Computed values

| formula | case | functional | remark | transition level above valence band of 4H-SiC (+2/+1) [eV] |
|---|---|---|---|---|
| interstitial C near the interface of SiO2 on the polar faces of 4H-SiC | 6.8 Å into the 4H-SiC from interface 1, the Si face, (0001), of 4H-SiC against SiO2, bonded to 1 C + 2 Si at charge +2, bonded to 1 C + 3 Si at charge -2 | HISS | one site in one model; a lower state of another sort isn't counted; the same calculation in HSE06 missed its lab check | 1.12 |